Simulation summary

According to r2SCAN+D4, HgAgBr3 (C2/m) has a ΔH_f of -0.48 eV/atom.
At the HSE level, a V_S^× center in wurtzite-stannite copper cadmium germanium sulfide (Pmn2_1) (under sulfur-rich conditions) shows a ΔE_f of 2.05 eV.
According to r²SCAN, NbTa2B2 (110) (P4/mbm) has a surface energy of 3.45 J m-2.
According to r²SCAN, GaV8 (I4/mmm) has an average volume per atom of 13.6 Å^3/atom.
According to the study of doping limits (r2SCAN, against HSE06's band edges), SnHfO4 (P2/c) has an n-type doping limit below the CBM of 0.35 eV.
According to HSE, Ca4NF5 (P2/m) has a calculated bandgap of 3.63 eV.
At the r²SCAN level, Sr2Bi2Te5 (P-3m1) shows a net spin moment of 0.00 μ_B/atom.
At the r2SCAN+rVV10 level, Al2Ta3N (111) (P4_132) shows a surface energy of 2.65 J m-2.